When LaTiPt₂Zn (#119) (+0.75% biaxial strain in the (100) plane) is calculated with DFT-LDA, the density of states within about 0.2 eV of the Fermi energy is 1.097 states/eV per atom.

When V3Mo3Sb2 (R32) is calculated with r²SCAN+SOC, the density of states within about 0.2 eV of the Fermi energy is 0.622 states/eV per atom.

When TaMo₄ (#87) is calculated with r²SCAN, the density of states within about 0.2 eV of the Fermi energy is 0.449 states/eV per atom.

When Co₂PtPdSi₂ (#99) (+2.25% uniaxial strain along [110], other dimensions held) is calculated with vdW-DF-cx, the density of states within about 0.2 eV of the Fermi energy is 0.803 states/eV per atom, the strain energy is 6.249 meV per atom and the uniaxial stress (tension positive) is 6.934 GPa.

We ran HSE on Sc₄OSe₃ (#65) (remark: doubtful: the average over energy may be far from the value at the Fermi level itself, and can even change the other way) and found that its density of states within about 0.2 eV of the Fermi energy is 0.248 states/eV per atom.

We ran rMS-RPBEl on ordered Zn₀.₇₅Mg₀.₂₅ (#194) and found that its density of states within about 0.2 eV of the Fermi energy is 0.233 states/eV per atom.

When SrPdSb (P-6m2) is calculated with rev-vdW-DF2, the density of states within about 0.2 eV of the Fermi energy is 0.522 states/eV per atom and the average Fermi velocity is 5.736 10⁵ m/s.

We ran PBEsol+SOC on BaLa₃Zn₂ (#99) (remark: doubtful) and found that its density of states within about 0.2 eV of the Fermi energy is 0.987 states/eV per atom.

When Nb₂Si₃C₅ (#156) is calculated with HSE, the density of states within about 0.2 eV of the Fermi energy is 0.272 states/eV per atom.

When HgScAu2Si2 (P-6m2) (+4.5% biaxial strain in the (0001) plane) is calculated with r²SCAN+SOC, the density of states within about 0.2 eV of the Fermi energy is 0.296 states/eV per atom, the strain energy is 39.48 meV per atom and the mean in-plane stress σ∥ (positive = tensile) is 6.960 GPa.

We ran TASK on MgAg₃B (#194) and found that its density of states within about 0.2 eV of the Fermi energy is 0.146 states/eV per atom.

When TiTa2Cr (P4/mmm) is calculated with N12-SX, the density of states within about 0.2 eV of the Fermi energy is 0.914 states/eV per atom and the average Fermi velocity is 4.939 10⁵ m/s.

We ran GGA-PBEsol on TiAg₂In (#216) and found that its density of states within about 0.2 eV of the Fermi energy is 0.645 states/eV per atom, its average Fermi velocity is 3.127 10⁵ m/s, its GH is 28.08 GPa, its E_VRH is 77.85 GPa, its c11 is 120.1 GPa and its c12 is 111.2 GPa.

We ran r²SCAN on MoRh (#10) (on the lattice of NbRh) and found that its density of states within about 0.2 eV of the Fermi energy is 0.796 states/eV per atom.

When YCo₂B₂ (#139) is calculated with WC, the density of states within about 0.2 eV of the Fermi energy is 0.332 states/eV per atom.

When WPtAg (#129) (-2.4% biaxial strain in the (001) plane) is calculated with r²SCAN+D3(BJ)-ATM+SOC, the density of states within about 0.2 eV of the Fermi energy is 0.479 states/eV per atom, the strain energy is 22.52 meV per atom and the mean in-plane stress σ∥ (positive = tensile) is -9.215 GPa.

When Sn₂PbSi₅ (#35) is calculated with MS0, the density of states within about 0.2 eV of the Fermi energy is 0.021 states/eV per atom.

We ran vdW-DF-cx on AgPt (#129) and found that its density of states within about 0.2 eV of the Fermi energy is 0.867 states/eV per atom and its average Fermi velocity is 4.072 10⁵ m/s.

When MnPd₅ (#65) is calculated with HSE03, the density of states within about 0.2 eV of the Fermi energy is 0.449 states/eV per atom, the spin polarisation near the Fermi level is -48.56 % and the largest on-site spin moment is 4.447 μB.

When PtGaAl₂ (#63) is calculated with r²SCAN, the density of states within about 0.2 eV of the Fermi energy is 0.232 states/eV per atom.

We ran HSE on Ge₃C (#166) (+2.4% biaxial strain in the (0001) plane, other dimensions held) and found that its density of states within about 0.2 eV of the Fermi energy is 0.060 states/eV per atom, its strain energy is 14.01 meV per atom and its mean in-plane stress σ∥ (positive = tensile) is 5.149 GPa.

When BaAgSi (#194) (on the lattice of BaCuSi) is calculated with r²SCAN+SOC, the density of states within about 0.2 eV of the Fermi energy is 0.546 states/eV per atom.

We ran rev-vdW-DF2 on Y₃Zr (#221) and found that its density of states within about 0.2 eV of the Fermi energy is 1.345 states/eV per atom and its average Fermi velocity is 2.978 10⁵ m/s.

We ran r²SCAN on RePd₂ (#63) (on the lattice of ReNi2) and found that its density of states within about 0.2 eV of the Fermi energy is 0.533 states/eV per atom.